Calculated properties

MnFe₆Pt [P4/mmm, no. 123], uniaxial strain ε = -0.5% along [110] / PBEsol / lattice constant a 4.030 Å / lattice constant c 5.759 Å / density 10.39 g/cm³ / mean distance to the nearest neighbour 2.455 Å / shortest distance from Mn to its first shell of neighbours 2.522 Å / longest distance from Mn to its first shell of neighbours 2.522 Å
MnHgO₂ [P6₃/mmc, no. 194] / PBE+U / lattice constant a 3.001 Å / lattice constant c 29.81 Å